Simulation summary

formula	symmetry	method	result
Mg2Nb2O7	C2/m	r²SCAN	elastic constant (C11) 227 GPa; elastic constant (C12) 93.9 GPa; elastic constant (C13) 93.0 GPa; elastic constant (C22) 117 GPa; elastic constant (C23) 72.7 GPa; elastic constant (C33) 190 GPa
ThB12H12	Cc	r²SCAN	elastic constant (C44) 10.2 GPa; elastic constant (C55) 9.7 GPa; elastic constant (C66) 6.9 GPa; elastic constant (C15) 3.6 GPa; elastic constant (C25) -3.3 GPa; elastic constant (C35) 11.5 GPa